Computed values

A neutral Ge atom on Ga's site in clean GaN(11-20) (1.14 nm² cell) was studied in r2SCAN+rVV10 (remark: the reference has a trapped carrier, so it depends on that one's depth), where its average Ge–host bond length in the topmost atomic layer equals 1.89 angstrom, its average germanium–host bond length (germanium in the second atomic layer) equals 1.88 angstrom, its ⟨d(Ge–host)⟩ for Ge in atomic layer 3 equals 1.88 angstrom, its mean length of the Ge atom's bonds to the host (in the fourth atomic layer) equals 1.88 Å and its mean length of the Ge atom's bonds to the host (in the fifth atomic layer) equals 1.88 Å.